Ni2 Ta5 Ti1 (P-4m2, tetragonal) | HSE06 | calculated bandgap 0.00 eV
Mg1 Mn5 O8 (I-4m2, tetragonal), Fe_Mn (site 1 of 2), 1/10 substitution | HSE06 (remark: not the ground state) | calculated HOMO-LUMO gap 1.616 eV | total magnetic moment per cell 41 Bohr magnetons | maximum site-projected spin moment 4.520 Bohr magnetons
Cu2 Mn1 Rb2 Te4, thin (110)-oriented layer, film thickness ~8 Å, plane indexed on the ordered lattice, Se replacing the outermost Te atoms | HSE06 | maximum site-projected spin moment 3.819 Bohr magnetons
Hf2 Pt1 S3 Se3 (Cm, monoclinic), isolated sheet, 2 layers thick | r2SCAN+rVV10 (remark: doubtful) | CBM depth below vacuum 4.86 eV
Ca6 Cl6 O1 S2 (P-31m, trigonal) | HSE06+D3 | calculated bandgap 5.14 eV
Co3 Fe1 Sc2 (R-3m, rhombohedral), Ti_Sc, 1/8 substitution | PBEsol | density of states within about 0.4 eV of the Fermi energy 1.097 states/eV per atom | spin polarisation near the Fermi level -21.67 % | total magnetic moment per cell 12.57 Bohr magnetons | maximum site-projected spin moment 1.849 Bohr magnetons
Hf1 Rh3 Zr2, thin (001)-oriented layer, with a thickness of about 15 Å, orientation given in the ordered crystal's own axes | HISS | density of states within about 0.2 eV of the Fermi energy 0.322 states/eV per atom
Co1 Pd2 (Immm, orthorhombic), (001) slab, film thickness 4.0 Å | PBEsol | magnetic moment per atom 0.98 μ_B/atom
Mo7 N8 Ti1 (P-6m2, hexagonal) | PET-OMat-S (machine-learned potential) | E_form -0.63 eV per atom
As1 F6 Tl1 (R-3, rhombohedral) | PET-MAD-S 1.6 (machine-learned potential) | volume 15.2 Å^3/atom
Sb1 Sc2 Se1 (P-6m2, hexagonal), Bi_Sb, 1/12 substitution | SevenNet-0 (machine-learned potential) | substitution energy 0.47 eV
NiAs-type BaO, (11-20) slab, film thickness 15.0 Å | r2SCAN | E_vac − E_VBM 2.12 eV; vs experiment: BaO (Fm-3m): ionisation energy 5 eV (photoemission threshold)